{"formula": "alpha-cobalt", "case": "Y_Co", "xc": "DFT (PBEsol)", "remark": "the same calculation in RPBE missed its lab check", "trace of the relaxation volume tensor [Å³]": 12.2, "slope of the defect formation energy versus biaxial strain in the (001) plane (tensile positive) [meV/%]": -238, "strain coefficient of the formation energy for uniaxial stress along [100], tension positive [meV/%]": -70}
{"formula": "amorphous In-Ga oxide (In:Ga = 1:2)", "case": "O atom (neighbours Ga at 1.83 Å (which has 4 O), In at 2.05 Å (5 O), In at 2.14 Å (6 O); 2.39 Å from the defect) at an O vacancy holding two H (charge 0; as two H on metals; the missing O was bonded to 4 Ga; nearest metals Ga at 1.6 Å, Ga at 2.1 Å, Ga at 2.3 Å, Ga at 2.3 Å and Ga at 3.2 Å)", "xc": "DFT (r2SCAN)", "remark": "such values missed their lab check; a learned potential made the glass", "¹⁷O quadrupole coupling C_Q (eQV_zz/h) [MHz]": 5.39, "electric-field-gradient (EFG) asymmetry η": 0.41}
{"formula": "yttrium monosilicide", "sg": "Cmcm", "case": "Si–vacancy pair on the Y sublattice", "xc": "DFT (PBEsol)", "remark": "the same calculation in r2SCAN missed its lab check on diffusion in compounds; a lower path may exist", "migration barrier along c [eV]": 1.60, "c-axis diffusion activation energy Q, E_f + Em, stoichiometric composition at 300 °C [eV]": 6.09, "migration barrier along the c axis relative to the lowest metastable state on the path [eV]": 1.44}
{"formula": "pristine C54 TiSi₂(001)", "case": "C atom (in C8H24N4Ta; bonded to 3 H and N, and to Ti of the surface) of reacted Ta(NMe2)5 (split into C8H24N4Ta (on Si and Ti) and C2H6N (on Ti)), adsorption density 0.64 nm⁻²", "xc": "r2SCAN on r2SCAN+rVV10 geometries", "remark": "the thin slab distorts; the surface is metastable, as it has a lower form; other products may be lower", "Bader effective charge of carbon in the ground state [e]": 0.32, "Bader charge of C with the core hole (hole charge included) [e]": -0.79, "core-hole-induced increase in the adsorbate's Bader electron count (overestimates CT)": 0.62}